PET-MAD-S 1.6 (machine-learned potential) gives MgCdZnTe3 (space group Imm2) (remark: without LO-TO splitting) a top zone-centre optical mode of 279 cm^-1.

MN15-L gives Zn$_{3}$PbSSe$_{3}$ (space group P3m1, no. 156) a calculated bandgap of 0.8 eV.

DFT (PBEsol) gives Li2CaSnTe2Se2 (space group Fmm2) a min. optical phonon freq. at Γ (imag. as negative) of 54.78 cm^-1.

rVV10 gives ReS₃SeV (space group P3m1, No. 156) an elastic stiffness constant C$_{33}$ of 77.79 GPa, an elastic stiffness constant C$_{44}$ of 16.01 GPa and a polycrystalline Poisson's ratio ν (Hill average) of 0.262.

N12 predicts that Zr2CuGe (space group P4/mmm) (on the lattice of Ti2CuGe) has a min. optical phonon freq. at Γ (imag. as negative) of 121.6 cm^-1.

DFT-LDA predicts that ZnAuCa$_{4}$ (space group P4/mmm, no. 123) has a ΔE$_{f}$ of -0.4 eV/atom.

r2SCAN meta-GGA gives Al$_{4}$Ir$_{6}$VTa (space group I4/mmm, no. 139) (+1.2% uniaxial strain along [001]) a density of states within about 0.4 eV of the Fermi energy of 0.348 states/eV per atom, an E$_{strained}$ − E$_{unstrained}$ of 1.688 meV/atom and a uniaxial normal stress (compression negative) of 3.381 GPa.

HSE06 hybrid DFT gives LiCuZn2 (space group Immm) a calculated bandgap of 0.0 eV.

GFN1-xTB (tight binding) gives B2PAs (space group P-4m2) a cell volume per atom of 13 A^3/atom.

PET-OMat-S+D3(BJ) (machine-learned potential) predicts that AlHg$_{2}$CuS$_{4}$ (space group I$\bar{4}$2m, no. 121) has an elastic stiffness constant C$_{44}$ of 28.44 GPa, a polycrystalline Poisson's ratio ν (Hill average) of 0.358, a longitudinal sound velocity v$_{l}$ (polycrystalline) of 4.094 km/s, a S-wave velocity of the polycrystalline material of 1.926 km/s and a Debye temperature Θ$_{D}$ from the average sound velocity of 231.6 K.

TASK predicts that Bi$_{2}$Sr$_{2}$O$_{7}$ (space group Imma, no. 74) (-1% biaxial strain in the (010) plane) has a calculated bandgap of 1.4 eV.

PET-MAD-S 1.6 (machine-learned potential) gives BaGeP (space group P-6m2) (remark: without LO-TO splitting) a top zone-centre optical mode of 195 cm^-1.